First-principles data

Fe1 Ru1 V6 in Cmmm, No. 65 by DFT-r2SCAN → second-order elastic constant C<sub>44</sub> 138 GPa, second-order elastic constant C<sub>55</sub> 66.4 GPa, second-order elastic constant C<sub>66</sub> 66.8 GPa
LaCoSn in C2/m by DFT-r2SCAN → second-order elastic constant C<sub>44</sub> 45.6 GPa, second-order elastic constant C<sub>55</sub> 19.5 GPa, second-order elastic constant C<sub>66</sub> 43.7 GPa, second-order elastic constant C<sub>15</sub> -1.4 GPa, second-order elastic constant C<sub>25</sub> 8.4 GPa, second-order elastic constant C<sub>35</sub> -13.4 GPa